Simulation summary

## a-InGaZnO (In:Ga:Zn = 2:1:1), Zn atom (bonded to 4 O; 3.70 Å from the defect) at interstitial H (charge -1; as H on metal; nearest metals Ga at 1.6 Å, In at 2.1 Å, Ga at 2.9 Å, Ga at 3.3 Å and Ga at 3.7 Å)
r²SCAN results
remark: such values missed their lab check; a learned potential made the glass; usually not the lowest form at this charge; includes a lasting rearrangement of the glass
⁶⁷Zn NQCC (C_Q): -20.7 MHz
EFG asymmetry parameter η: 0.27

## amorphous InGaZnO4 of low density (4.75 g/cm³), Zn atom (bonded to 4 O; to 5 O without the defect; 2.53 Å from the defect) at an O vacancy (charge +2; the missing O was bonded to 1 In, 1 Ga and 1 Zn; nearest metals Ga at 2.1 Å, In at 2.5 Å, Zn at 2.5 Å, In at 3.3 Å and Ga at 3.4 Å)
HSE06 on r2SCAN geometries results
remark: such values missed their lab check; a learned potential made the glass
⁶⁷Zn NQCC (C_Q): -16.9 MHz

## a-InGaZnO (In:Ga:Zn = 1:1:2), Zn atom (bonded to 4 O; 3.92 Å from the defect) at an O vacancy (charge +2; the missing O was bonded to 1 In, 1 Ga and 2 Zn; nearest metals Zn at 1.7 Å, In at 2.3 Å, Ga at 2.5 Å, Zn at 3.1 Å and Zn at 3.3 Å)
r²SCAN results
remark: such values missed their lab check; a learned potential made the glass; includes a lasting rearrangement of the glass
⁶⁷Zn NQCC (C_Q): -14.1 MHz
EFG asymmetry parameter η: 0.72

## a-InGaZnO (In:Ga:Zn = 5:1:6), Zn atom (bonded to 5 O at 1.97 to 2.10 Å), melt-quench model no. 4, without defects
r²SCAN results
remark: such values missed their lab check; a learned potential made the glass; the sign means little, as η is near 1
⁶⁷Zn NQCC (C_Q): 21.5 MHz
EFG asymmetry parameter η: 0.90

## a-InGaZnO (In:Ga:Zn = 1:2:1), Zn atom (bonded to 4 O; 3.56 Å from the defect) at interstitial H (charge -1; as H on metal; nearest metals Zn at 1.6 Å, In at 2.2 Å, Ga at 2.2 Å, Ga at 3.3 Å and Zn at 3.6 Å)
r²SCAN results
remark: such values missed their lab check; a learned potential made the glass; usually not the lowest form at this charge; includes a lasting rearrangement of the glass
⁶⁷Zn NQCC (C_Q): -10.4 MHz
EFG asymmetry parameter η: 0.84

## a-InGaZnO (In:Ga:Zn = 1:1:4), Zn atom (bonded to 5 O; to 4 O without the defect; 2.98 Å from the defect) at interstitial H (charge -1; as a hydroxyl; nearest metals Ga at 2.4 Å, Zn at 2.5 Å, Zn at 2.6 Å, Ga at 2.8 Å and Ga at 3.0 Å)
HSE06 on r2SCAN geometries results
remark: such values missed their lab check; a learned potential made the glass; it may ionize in a larger cell; metals trap two of the electrons, and in HSE06 such forms are almost never as stable as charge +1
⁶⁷Zn NQCC (C_Q): -25.7 MHz

## a-InGaZnO (In:Ga:Zn = 3:2:1), Zn atom (bonded to 4 O at 1.90 to 2.07 Å), melt-quench model no. 1, without defects
r²SCAN results
remark: such values missed their lab check; a learned potential made the glass
⁶⁷Zn NQCC (C_Q): 19.3 MHz
EFG asymmetry parameter η: 0.59

## amorphous oxide of In and Zn in the atomic ratio 1:1, Zn atom (bonded to 4 O; 3.45 Å from the defect) at an O vacancy (charge 0; the missing O was bonded to 3 In and 1 Zn; nearest metals Zn at 1.9 Å, In at 2.1 Å, In at 2.2 Å, In at 2.7 Å and Zn at 3.3 Å)
r²SCAN results
remark: such values missed their lab check; a learned potential made the glass; the structure isn't a minimum in HSE06; it may ionize in a larger cell
⁶⁷Zn NQCC (C_Q): 11.3 MHz
EFG asymmetry parameter η: 0.50

## a-InGaZnO (In:Ga:Zn = 2:1:3), Zn atom (bonded to 4 O; 3.21 Å from the defect) at interstitial H (charge -1; as a hydroxyl; nearest metals Zn at 2.4 Å, Zn at 2.6 Å, In at 2.7 Å, In at 2.7 Å and Zn at 2.8 Å)
LAK on r2SCAN geometries results
remark: such values missed their lab check; a learned potential made the glass; it may ionize in a larger cell; metals trap two of the electrons, and in HSE06 such forms are almost never as stable as charge +1; includes a lasting rearrangement of the glass
⁶⁷Zn NQCC (C_Q): 6.5 MHz

## a-InGaZnO (In:Ga:Zn = 2:1:2), Zn atom (bonded to 4 O; 2.83 Å from the defect) at interstitial H (charge -1; as H on metal; nearest metals Zn at 1.6 Å, In at 2.0 Å, Zn at 2.8 Å, Zn at 3.5 Å and Zn at 3.6 Å)
HSE06 on r2SCAN geometries results
remark: such values missed their lab check; a learned potential made the glass; usually not the lowest form at this charge
⁶⁷Zn NQCC (C_Q): 37.8 MHz

## a-InGaZnO (In:Ga:Zn = 4:1:1), Zn atom (bonded to 4 O at 1.92 to 2.15 Å), melt-quench model no. 2, without defects
LAK on r2SCAN geometries results
remark: such values missed their lab check; a learned potential made the glass; the sign means little, as η is near 1
⁶⁷Zn NQCC (C_Q): -16.0 MHz

## a-InGaZnO (In:Ga:Zn = 1:3:6), Zn atom (bonded to 4 O; 3.88 Å from the defect) at an O vacancy holding one H (charge -1; as H on metal; the missing O was bonded to 1 Ga and 3 Zn; nearest metals Zn at 1.4 Å, Zn at 1.4 Å, Zn at 1.6 Å, Zn at 3.4 Å and Zn at 3.4 Å)
r²SCAN results
remark: such values missed their lab check; a learned potential made the glass; metals trap two of the electrons, and in HSE06 such forms are almost never as stable as charge +1
⁶⁷Zn NQCC (C_Q): 19.1 MHz
EFG asymmetry parameter η: 0.35

## amorphous In-Ga-Zn oxide (In:Ga:Zn = 5:1:3), Zn atom (bonded to 4 O; 3.85 Å from the defect) at an O vacancy (charge 0; the missing O was bonded to 3 In and 1 Ga; nearest metals In at 2.0 Å, In at 2.1 Å, In at 2.3 Å, Ga at 2.6 Å and In at 3.5 Å)
HSE06 on r2SCAN geometries results
remark: such values missed their lab check; a learned potential made the glass; it may ionize in a larger cell; the sign means little, as η is near 1
⁶⁷Zn NQCC (C_Q): 12.8 MHz

## amorphous In-Ga-Zn oxide (In:Ga:Zn = 1:3:2), Zn atom (bonded to 4 O; 3.67 Å from the defect) at an O vacancy holding one H (charge -1; as H on metal; the missing O was bonded to 1 In and 2 Ga; nearest metals Ga at 1.5 Å, Ga at 1.7 Å, In at 2.7 Å, Zn at 3.1 Å and In at 3.5 Å)
r²SCAN results
remark: such values missed their lab check; a learned potential made the glass; metals trap two of the electrons, and in HSE06 such forms are almost never as stable as charge +1
⁶⁷Zn NQCC (C_Q): -29.8 MHz
EFG asymmetry parameter η: 0.56

## amorphous oxide of In and Zn in the atomic ratio 2:1, Zn atom (bonded to 4 O at 1.88 to 2.05 Å), melt-quench model no. 1, without defects
r²SCAN results
remark: such values missed their lab check; a learned potential made the glass; the sign means little, as η is near 1
⁶⁷Zn NQCC (C_Q): 20.6 MHz
EFG asymmetry parameter η: 0.95

## a-InGaZnO (In:Ga:Zn = 4:2:3), Zn atom (bonded to 4 O; 1.82 Å from the defect) at an O vacancy (charge 0; the missing O was bonded to 3 In and 1 Zn; nearest metals In at 1.8 Å, Zn at 1.8 Å, In at 2.5 Å, In at 3.1 Å and Zn at 3.6 Å)
r²SCAN results
remark: such values missed their lab check; a learned potential made the glass
⁶⁷Zn NQCC (C_Q): 15.2 MHz
EFG asymmetry parameter η: 0.34

## a-InGaZnO (In:Ga:Zn = 2:2:1), Zn atom (bonded to 4 O; 3.21 Å from the defect) at interstitial H (charge -1; as H on metal; nearest metals In at 1.7 Å, Ga at 2.5 Å, Ga at 2.6 Å, Zn at 3.2 Å and Ga at 3.3 Å)
HSE06 on r2SCAN geometries results
remark: such values missed their lab check; a learned potential made the glass; usually not the lowest form at this charge; includes a lasting rearrangement of the glass
⁶⁷Zn NQCC (C_Q): 26.3 MHz

## amorphous In-Ga-Zn oxide (In:Ga:Zn = 3:1:2), Zn atom (bonded to 4 O; 3.60 Å from the defect) at an O vacancy (charge 0; the missing O was bonded to 1 In, 1 Ga and 2 Zn; nearest metals Ga at 1.7 Å, Zn at 1.8 Å, Zn at 1.9 Å, In at 2.6 Å and Ga at 3.3 Å)
r²SCAN results
remark: such values missed their lab check; a learned potential made the glass
⁶⁷Zn NQCC (C_Q): -18.5 MHz
EFG asymmetry parameter η: 0.51

## amorphous Ga-Zn oxide (Ga:Zn = 1:2), Zn atom (bonded to 4 O; 3.97 Å from the defect) at interstitial H (charge -1; as H on metal; nearest metals Zn at 1.7 Å, Zn at 1.7 Å, Zn at 2.8 Å, Ga at 2.8 Å and Zn at 3.1 Å)
HSE06 on r2SCAN geometries results
remark: such values missed their lab check; a learned potential made the glass; usually not the lowest form at this charge
⁶⁷Zn NQCC (C_Q): -23.4 MHz

## amorphous Ga-Zn oxide (Ga:Zn = 1:1), Zn atom (bonded to 4 O at 1.93 to 2.04 Å), defect-free, quenched sample 1
r²SCAN results
remark: such values missed their lab check; a learned potential made the glass
⁶⁷Zn NQCC (C_Q): 16.3 MHz
EFG asymmetry parameter η: 0.85

## amorphous oxide of In and Zn in the atomic ratio 1:3, Zn atom (bonded to 4 O at 1.92 to 2.05 Å), melt-quench model no. 3, without defects
HSE06 on r2SCAN geometries results
remark: such values missed their lab check; a learned potential made the glass
⁶⁷Zn NQCC (C_Q): 27.6 MHz

## amorphous oxide of In and Zn in the atomic ratio 1:5, Zn atom (bonded to 4 O at 1.92 to 2.13 Å), melt-quench model no. 1, without defects
r2SCAN with semicore states results
remark: such values missed their lab check; a learned potential made the glass
⁶⁷Zn NQCC (C_Q): 31.0 MHz

## amorphous oxide of Ga and Zn in the atomic ratio 1:5, Zn atom (bonded to 4 O at 1.90 to 2.10 Å), melt-quench model no. 1, without defects
r2SCAN with semicore states results
remark: such values missed their lab check; a learned potential made the glass
⁶⁷Zn NQCC (C_Q): 38.6 MHz

## amorphous oxide of Ga and Zn in the atomic ratio 5:1, Zn atom (bonded to 4 O; 3.23 Å from the defect) at an O vacancy holding one H (charge +1; as H on metal; the missing O was bonded to 3 Ga; nearest metals Ga at 1.8 Å, Ga at 2.0 Å, Ga at 2.0 Å, Zn at 3.2 Å and Ga at 3.4 Å)
LAK on r2SCAN geometries results
remark: such values missed their lab check; a learned potential made the glass; includes a lasting rearrangement of the glass
⁶⁷Zn NQCC (C_Q): 18.4 MHz